Calculated properties

crystal  system  method  remark  result
gas-phase reaction Y(NMe2)3 → YH(NMe2)2 + MeN=CH2  -  PBE0-D3(BJ)  not checked against measurements; the saddle lies below the separated products  activation enthalpy at 298 K (one step) 106.9 kJ/mol; activation entropy at 298 K and 1 bar (one step) 2 J/(mol K)
amorphous InGaZnO4 cooled from the melt at 270 K/ps  Zn atom (neighbours O at 1.91, 1.95 and 1.96 Å; H at 1.71 Å; nearest metal Zn at 2.81 Å; 1.71 Å from the defect) at interstitial H (charge 0; as H on metal; nearest metals Zn at 1.7 Å, Zn at 1.9 Å, In at 2.7 Å, Ga at 2.9 Å and Ga at 3.1 Å)  LAK on r²SCAN geometries  a learned potential made the glass; the structure isn't a minimum in HSE06; the isotropic part lacks core polarization; this form is never the stable one in HSE06  isotropic ⁶⁷Zn hyperfine coupling 0.1 MHz; principal ⁶⁷Zn hyperfine value (smallest in size) -6.4 MHz; principal ⁶⁷Zn hyperfine value (middle in size) -13.2 MHz; principal ⁶⁷Zn hyperfine value (largest in size) 20.1 MHz
the gas-phase reaction AsH2 → AsH + H  -  a collision-limit estimate on PBE0-D3(BJ)  not checked against measurements  log10 of an upper bound on the high-pressure rate constant in s⁻¹ (200 °C) -15.7; log10 of an upper bound on the high-pressure rate constant in s⁻¹ (300 °C) -10.2; log10 of an upper bound on the high-pressure rate constant in s⁻¹ (400 °C) -6.3
Nb at the Mo(110)/TiN(111) coincidence interface with Ti-terminated TiN  Γ = 1/0.98 atoms/nm², 14:13 interface supercell, twisted by 0.8°, TiN lattice strained 0.2% and -2.7%  r2SCAN  this method missed its lab check; an idealized interface, with no sites tried inside the TiN  Rice-Wang change in the work of separation per solute atom (negative if embrittling) (solute on the TiN fracture surface) 1.62 eV; change in the work of separation per area (solute on the TiN fracture surface) 0.26 J/m²
elementary step cyclo[CCCH2CHCHCHCH2CH]* → cyclo[CCCH2CHCHCCH2CH]* + H* on the Rh(111) surface  -  RPBE//rev-vdW-DF2  -  activation barrier from the adsorbed reactant 0.79 eV
amorphous SiO2 surface with an OH density of 4.1 nm⁻²  reaction [C2H3O2]* + Mo(PhEt)2 → [C2H3O2]Mo(PhEt)* + PhEt (Mo(PhEt)2 = bis(ethylbenzene)molybdenum) at a full inhibitor layer of acetic acid (bound by AcOH + OH* → C2H3O2* + H2O; 3.4 per nm²), cell footprint 1.45 nm²  optB88-vdW//r²SCAN+rVV10  not checked against measurements; from a constrained structure, not a true saddle; one patch of a glass that a learned potential made; the slab has a lower form  transition-state energy (relative to the separated reactants) 0.96 eV; activation barrier (from the adsorbed state) 1.93 eV
clean TiN (100) facet  reaction [C4H7O]* + Ru(chd)(CO)3 → [C4H7O]Ru(chd)(CO)2* + CO (Ru(chd)(CO)3 = tricarbonyl(1,3-cyclohexadiene)ruthenium) at a full inhibitor layer of butanal (bound by butanal → C4H7O* + ½ H2; 5.6 per nm²), less one molecule per cell,, cell footprint 1.78 nm²  r²SCAN+rVV10  not checked against measurements; its electronic state is in doubt  activation barrier (from the adsorbed state) 2.53 eV
slab model of the orthorhombic Pca21 HfO2 (101) surface (free-standing, 8 cation layers)  top and bottom surfaces each with 1 adsorbed HCl per 36 Å² cell, polar direction c  r²SCAN+rVV10  not checked against measurements; includes the effect of the field from its faces' net charge; it may have no barrier to the lower form; only metastable  excess stress per face along the cell's 5.01 Å edge (positive if tensile) -2.77 N/m; excess stress per face perpendicular to the cell's 5.01 Å edge (positive if tensile) 1.15 N/m; magnitude of the shear excess stress per face along the cell's 5.01 Å edge 0.59 N/m
gas-phase dissociative ionization e⁻ + ZnEt(SMe) → Zn(SMe) + C2H5⁺ + 2 e⁻  -  r²SCAN-D4//ωB97X-D3(BJ)  not checked against measurements  thermochemical threshold energy at 0 K 10.89 eV
O vacancy near an interface of the HfO2/SiO2/Si(001) stack  0.1 Å into the amorphous HfO2 from interface 2, the first interface of SiO2 with HfO2, at a site bonded to 2 Hf + 1 Si, Fermi level at the VBM of Si, against O2 molecules  r2SCAN  one site in one model; the defect moves or rebonds away from this site; not checked against measurements  formation energy (charge +1) 6.26 eV
reaction Pt(OAc)2(g) + e⁻ → Pt(OAc)⁺(g) + OAc(g) + 2e⁻  -  ωB97M-V//ωB97X-D3(BJ)  not checked against measurements  thermochemical threshold energy at 0 K 12.83 eV
bond scission of adsorbed HCHO that gives CH2* and O* on copper (111)  -  optB88-vdW//rev-vdW-DF2  the same calculation in rev-vdW-DF2 missed its lab check  activation barrier from the adsorbed reactant 1.29 eV; energy of the transition state relative to the gas-phase reactant 0.99 eV